First-principles data

PBEsol gives NiGeO3 (No. 148) (ordering with R-3 symmetry, 62% of pairs unlike) (remark: not the ground state) a calculated energy gap of 0.00 eV.

HSE06 predicts that TiWPtCu (Pm) has a density of states within about 0.2 eV of the Fermi energy of 0.403 states/eV per atom.

HSE06 gives Rb2Cu2STe (No. 38) a calculated min. direct gap of 2.587 eV.

PBEsol predicts that Mn3Co2Ni7 (No. 47) (under 12 GPa) has a lattice constant a of 3.406 Å, a length of lattice vector b of 3.442 Å, a c lattice constant of 10.34 Å, a D_calc of 9.502 g cm⁻³, an average nearest-neighbour interatomic distance of 2.415 Å and a shortest Mn–neighbor distance in the first coordination shell of 2.407 Å.

PBEsol predicts that Sc4Fe (No. 87) has a formation enthalpy of -0.08 eV/atom.

r2SCAN predicts that Ga4C2SSe (I-4) (on the lattice of Al4C2SSe) has a Debye characteristic temperature from elastic data of 474.7 K.

r2SCAN predicts that MnCo5Ga2 (No. 139) ((110) in-plane biaxial strain of +2%) has a magnetization M of 1.30 μB per atom.

WC predicts that Be4CdTe5 (No. 119) has a calculated min. direct gap of 1.639 eV.

HSE06 gives BeZnHg3Te5 (Pm) (-3% biaxial strain in the (001) plane) a lattice constant a of 7.485 Å, a length of lattice vector b of 4.316 Å, a c lattice constant of 18.83 Å, a D_calc of 7.243 g cm⁻³, an average nearest-neighbour interatomic distance of 2.632 Å and a shortest Hg–neighbor distance in the first coordination shell of 2.768 Å.

N12 gives MnCo4Ni (No. 10) a density of states within about 0.2 eV of the Fermi energy of 1.170 states/eV per atom, a spin polarization P close to the Fermi level of -46.69 % and a largest on-site spin moment of 2.968 μB.

TM predicts that VPt2S2Se4 (No. 164) ((0001)-layered antiferromagnetic order) (remark: doubtful: it includes the strain energy of another functional's geometry) has a relative energy vs. FM start of -0.79 meV per V atom.

r2SCAN predicts that Au4CdHgBr8 (No. 38) (remark: doubtful: two programs disagree under PBEsol) has a strong-absorption onset (α = 10 μm⁻¹) of 3.651 eV.

r2SCAN predicts that Ga2AsBi (I-42d) (at 1.5 GPa) has a mean atomic volume of 26.3 A^3/atom.

EAM (force field) gives Fe3Cu (No. 63) a speed of sound (shear waves, polycrystal) of 2.837 km/s and a Debye characteristic temperature from elastic data of 412.7 K.

BEEF-vdW predicts that indium antimonide (No. 160) (keeping the BiSb lattice) has a density of states within about 0.2 eV of the Fermi energy of 0.822 states/eV per atom and an avg. Fermi velocity vF of 7.778 10⁵ m/s.

r2SCAN+rVV10 gives RhSBr (No. 156) a D_calc of 5.782 g cm⁻³, an average nearest-neighbour interatomic distance of 2.414 Å, a lattice constant a of 3.456 Å, a c lattice constant of 5.965 Å and a ⟨d⟩ from the S site to its 3 NNs of 2.314 Å.

PET-OMAD-S (machine-learned potential) predicts that CaPdSn2 (No. 62) (remark: without LO-TO splitting) has a highest optical phonon frequency at Γ of 195 cm-1.

PET-OMat-S (machine-learned potential) gives YMnNiGe2 (No. 119) (remark: without LO-TO splitting) a highest optical phonon frequency at Γ of 272 cm-1.

r2SCAN+D4 gives InGa3Al3As7 (No. 160) a mean atomic volume of 23.3 A^3/atom.

PET-OMAD-S (machine-learned potential) gives La4As2SbBi (No. 10) a mean atomic volume of 31.8 A^3/atom.

AM05 gives SiSn (No. 119) a density of states within about 0.2 eV of the Fermi energy of 0.412 states/eV per atom and an avg. Fermi velocity vF of 12.25 10⁵ m/s.

HSE06 predicts that Al4NP2Sb (Pm) has a density of states within about 0.2 eV of the Fermi energy of 0.074 states/eV per atom.

MACE-MPA-0 (machine-learned potential) predicts that Ga2Al4P3Sb3 (No. 115) has a mean atomic volume of 24.8 A^3/atom.

HSE06 predicts that Y5Ti3N8 (No. 139) (ordering with C2/m symmetry, 58% of pairs unlike) has a calculated energy gap of 0.00 eV.

HSE06+D3 predicts that CH3GeNO (No. 62) has a mean atomic volume of 13.4 A^3/atom.

HSE06 predicts that BaHfSb2O8 (P-3m1) (remark: doubtful: it includes the strain energy of another functional's geometry) has a formation enthalpy of -2.14 eV/atom.

PBEsol gives ThPb (I41/amd) a density of states within about 0.2 eV of the Fermi energy of 0.971 states/eV per atom, an avg. Fermi velocity vF of 3.987 10⁵ m/s and a relative energy vs. the P4/mmm polymorph of 51.53 meV per atom.

r2SCAN predicts that RuRh2In3 (No. 123) has a mean atomic volume of 16.5 A^3/atom.

r2SCAN predicts that BaAgBiTe3 (No. 11) (remark: doubtful) has an orientationally averaged effective hole mass (harmonic average) of 0.674 m₀.

HSE06 predicts that Al2PAs (R3m) has a calculated min. direct gap of 3.012 eV.

PBEsol gives PdNi3 (No. 44) (spin-restricted) a mean atomic volume of 11.5 A^3/atom.

PBEsol+DMFT gives Ta5W4Mo (No. 123) (+3% uniaxial deformation along [110]) a maximum long-time d-shell magnetic moment in the paramagnetic phase of 0.000 μB, a max. d-shell μ_inst of 1.728 μB and a quasiparticle mass renormalization of 1.013.